DFT results

Within DFT-PBEsol, BSb [P42/mnm] is found to have a calculated band gap of 0.56 eV.